First-principles data

We ran rev-vdW-DF2 on the band of the Si-O stretch of OH bonded to Si (the lower in wavenumber of 2 such; one mode per cell) at the reacting site after the step O-H* + SiMe3(NC4H8) → O-SiMe2(NC4H8)* + CH4 on amorphous SiO2 surface with 4.1 OH groups per nm² (in-plane cell area of 1.5 nm²) (remark: one small patch, and a learned potential made the glass; the product may have lower forms) and found that its avg. bond length (stretching bonds) is 1.639 angstrom.